First-principles data

When gaseous W(CO)4(thf) (name: tetracarbonyl(tetrahydrofuran)tungsten) is calculated with ωB97X-D3(BJ), the shortest centre–ligand W–C bond distance is 1.948 Å, the maximum W–C distance (central atom to ligand) is 2.040 Å, the r(W-O) (center to ligand) is 2.196 Å, the smallest C–W–C bond angle is 86 degrees, the largest carbon–tungsten–carbon bond angle is 170 degrees and the smallest C–W–O valence angle is 95 degrees.